Compound & Symmetry & Case & Functional & Result \\
\hline
ordered Si0.125Ge0.875 & Pmm2 & +2% biaxial strain in the (100) plane & Tersoff (force field) & strain-induced change in total energy 9.560 meV/atom; mean in-plane stress (negative in compression) 3.319 GPa \\
CGeSnTa & Pmm2 & at 15 GPa & GGA-PBE & DOS within ~0.2 eV of E_F 0.481 states/eV per atom \\
Ti2ScAlO6 & P4/mmm & - & GGA-PBE & net magnetization 0.2 μB per atom \\
ordered CdS0.5Se0.5 & P4/nmm & - & TPSS & DOS within ~0.2 eV of E_F 0.093 states/eV per atom \\
cubic spinel AlO4V2 & - & +6.75% shear strain between [110] and [001] & DFT-LDA & average nearest-neighbor distance 1.815 Å; shortest V nearest-neighbour distance 2.004 Å; maximum distance from V to its first-shell neighbors 2.026 Å \\
CrHfN4Ti2 & Pmmm & +2% biaxial strain in the (001) plane, other dimensions held & rVV10 & DOS within ~0.2 eV of E_F 0.423 states/eV per atom; spin polarisation near the Fermi level -7.17 %; maximum local spin moment 2.115 Bohr magnetons \\
zinc-blende ZnSe & F-43m & +3% biaxial strain in the (111) plane & GGA-PBE & lowest optical phonon frequency at Γ (imaginary shown as negative) 175.9 cm-1 \\
Co8Ti3W & R3m & - & GGA-PBEsol & V/N 12 Å³ per atom \\